{"compound": "4H-SiC", "method": "PBE", "remark": "doubtful: it includes the strain energy of another functional's geometry", "energy relative to the R3m phase [meV atom⁻¹]": 0.26}